Calculated properties

According to r2SCAN on r2SCAN+rVV10 geometries, a substrate-free Hf0.5Zr0.5O2 film with a thickness of 6 cation layers, cut parallel to the (001) plane of the polar Pca21 crystal (polar axis c, Hf and Zr in alternate planes, 1×2 cell, with 1 × (O²⁻ added on the positive face and O²⁻ taken off on the negative face) per 53 Å² cell) (remark: not checked against measurements; it may have no barrier to the lower form; rough, as the bare film leaves this phase; only metastable) has an energy change from the bare film (per pair of charges put on the faces, negative if favorable) of 3.038 eV.
According to r2SCAN+rVV10, a substrate-free HfO2 film with a thickness of 8 cation layers, cut parallel to the (101) plane of the polar Pca21 crystal (polar axis c, with 1 HF taken up on each face per 36 Å² cell) (remark: not checked against measurements; includes the effect of the field from its faces' net charge; the bare film is only metastable; it may have no barrier to the lower form; only metastable) has an energy change from the bare film (per HF taken up, negative if favorable) of -3.100 eV.
At the LDA on r2SCAN+rVV10 geometries level, a substrate-free ZrO2 film with a thickness of 6 cation layers, cut parallel to the (001) plane of the polar Pca21 crystal (polar axis c, with 1 × (F⁻ added on the positive face and H⁺ added on the negative face) per 27 Å² cell) (remark: not checked against measurements; rough, as the bare film leaves this phase) shows an energy change from the bare film (per pair of charges put on the faces, taking up HF, negative if favorable) of -1.663 eV.